Computed values

MoSi2C3 (#44), (010) surface, 14.4 Å film by DFT (PBEsol) → electron work function 5.22 eV
TiGaO3 (R3c) by DFT (PBEsol) → density ρ 5.417 g cm⁻³, nearest-neighbor distance averaged over all atoms 1.940 Å, a-axis lattice constant 5.086 Å, unit cell dimension c 13.60 Å, average distance from Ga to its 6 nearest neighbors 2.037 Å
Al2Ti, (001)-oriented film, about 12 Å thick, with Ge for the outermost Al by DFT (PBE) → near-Fermi-level density of states (DOS, window half-width ≈ 0.2 eV) 0.500 states/eV per atom
Sb4Se3Te3 (C2/m) by PET-OMat-S (machine-learned potential) → cell volume per atom 32.4 Å³/atom
V3As2Se3 (#157), neutral antisite vanadium on the As sublattice, 24-atom cell, from the pure elements by AM05 (remark: doubtful: it includes the strain energy of another functional's geometry) → energy of formation 0.36 eV
B1 CdO, P atom occupying an O lattice site (PO), 1 in 16 by DFT (PBE) → ΔE_sub 3.87 eV
InLiTe2 (#156), (11-20) surface, 9.2 Å film by HSE06 hybrid DFT → calculated direct band gap 1.833 eV [experimental value: bulk InLiTe2 (tetragonal, I-42d): band gap = 1.5 eV (direct)]
Ga2PAs (#156), (11-20) surface, 7.8 Å film by HSE06@PBE → calculated direct band gap 2.445 eV [experimental value: GaP0.5As0.5 (alloy, F-43m): smallest direct gap = 2.04 eV (polycrystal, 1e+17 carriers per cm³, 300 K, electroreflectance)]
W2NbTaC4 (#156), Bi atom occupying a Nb lattice site (BiNb), 1 in 4 by LAK (remark: doubtful: it includes the strain energy of another functional's geometry) → ΔE_sub 8.20 eV
Pb3Al (#221) by DFT (PBE) → cell volume per atom 29.0 Å³/atom
SnSiS2Se2 (#1) by MACE-MPA-0 (machine-learned potential) → cell volume per atom 28.2 Å³/atom
Si3Ge2Sn (#8) by rSCAN (remark: doubtful: it includes the strain energy of another functional's geometry) → enthalpy of formation 0.10 eV/atom
AuSe (#12), (010) surface, 5.6 Å film by DFT-LDA → electron work function 5.12 eV
AlGaO3 (#161), (11-20) surface, 7.3 Å film by DFT-LDA → nearest-neighbor distance averaged over all atoms 1.834 Å, height difference between the highest and lowest nuclei in the film 6.764 Å, shortest interatomic distance 1.744 Å
CdPtY (#107), (110) surface, 12.9 Å film by DFT-LDA → near-Fermi-level density of states (DOS, window half-width ≈ 0.2 eV) 0.488 states/eV per atom
Al2Ga3InAs2Sb4 (#5) by DFT (PBEsol) → near-Fermi-level density of states (DOS, window half-width ≈ 0.4 eV) 0.373 states/eV per atom